First-principles data

Calculations on Re2AlGaSi2 (P21/m) with PET-OMAD-S (machine-learned potential) yield an energy relative to the ordered P4mm structure of 5.370 meV per atom. With PBEsol, we obtain for Ca2B2SiO7 (P-421m) (-1% uniaxial strain along [100]) an average electron effective mass of 0.57 m0. Calculations on Pd5Mn (Amm2, No. 38) (+1.5% [100] uniaxial strain) with PBEsol yield a DOS near EF (about ±0.4 eV) of 1.280 states/eV per atom, a strain energy of 1.927 meV per atom and a σ_uniaxial (tensile > 0) of 2.926 GPa. With HSE12, we obtain for PbCoZrLi (P42/mmc, No. 131) (remark: doubtful: it includes the strain energy of another functional's geometry) an energy relative to the ordered F-43m structure of -40.10 meV per atom. With TPSS, we obtain for TaPdHg2 (P4/mmm) a DOS near EF (about ±0.2 eV) of 1.088 states/eV per atom and a ⟨vF⟩ of 3.159 10⁵ m/s. With PBE0, we obtain for C8H6Cl4 (P-1, No. 2) a theoretical Eg^dir of 5.084 eV. With PBEsol, we obtain for Zr3TiTa6Si8 (P1) a ΔHf of -0.84 eV atom⁻¹. Calculations on NbMgSr2O6 (C2/m, No. 12) ((001) plane strained biaxially by +1.5%) with PBEsol yield a DOS near EF (about ±0.2 eV) of 0.711 states/eV per atom, a strain energy of 3.763 meV per atom and an average in-plane normal stress (+ tensile, − compressive) of 3.385 GPa.